Hf3 P2 Se3 (space group P-62m, hexagonal) | PBE | calculated band gap: 0.0 eV
GeS, sheet | PBE | ionization potential: 5.1 eV
C4 Si2 Ta1 Ti5 (space group P3m1, trigonal) | PET-OMAD-S (machine-learned potential) | bulk modulus: 189 GPa
Fe1 I6 Ti1 (space group R3, rhombohedral) | rVV10 | largest spin moment on one atom: 3.382 μB
LaScO3 (space group R-3c) | LAK | mean electron mass: 1.23 electron masses
Cs2AgAuO2 (space group Fmmm) | HSE06@PBE | calculated band gap: 2.7 eV
HfZrS4 (space group C2/m), sheet, 1 layer | LDA | electron affinity: 5.5 eV
Co1 Cu1 Si2 (space group Pmn21, orthorhombic) | PET-OMat-S (machine-learned potential) (remark: doubtful: it relaxed to a cell whose proportions differ from the given one's by over 8%; without LO-TO splitting) | top optical phonon: 397 cm⁻¹
Ag2 Cu3 Mg3 (space group C222, orthorhombic) | PBEsol | mean distance from Ag to its 12 nearest neighbours: 2.785 Å
Ge4 Si1 (space group C2/m, monoclinic), (100) surface, H-capped slab of thickness 5.7 Å | HSE06@PBE | calculated band gap: 2.4 eV [measured: bulk Ge0.8Si0.2 (alloy, Fd-3m): band gap 0.86 eV (single crystal)]
B1 KF, neutral missing F atom (VF), 32-atom supercell | PBE | net spin moment of the cell: 1 μB | largest spin moment on one atom: 0.021 μB
Al2 As4 Ga3 Sb1 (space group R3m, rhombohedral), (11-20) surface, film thickness 4.1 Å | vdW-DF-cx | ionization potential: 5.2 eV
Co2 Mo1 Ta1 (space group Pmmm, orthorhombic), (110) surface, film thickness 4.3 Å | PBE | density of states within about 0.2 eV of the Fermi level: 1.349 states/eV per atom
Al3 Cu1 La1 (space group I4mm, tetragonal), (100) surface, film thickness 8.6 Å | r2SCAN | work function: 4.0 eV
Al1 Ga1 P1 Sb1 (space group R3m, rhombohedral), (11-20) surface, film thickness 4.1 Å | PBE | mean distance to the nearest neighbour: 2.400 Å | distance between the film's outermost nuclei: 3.013 Å | shortest distance between two atoms: 2.310 Å
Ge1 Hf1 O4 (space group Cmmm, orthorhombic), (100) surface, film thickness 13.1 Å | r2SCAN | calculated smallest direct gap: 1.469 eV